Simulation summary

DFT (r2SCAN) gives Li7DyS5 [P2/m] (remark: 4f moments left out) a magnetic moment of 0.00 μB per atom. r²SCAN+rVV10 predicts that InTe2 [P-3m1] has a formation energy of -0.24 eV per atom.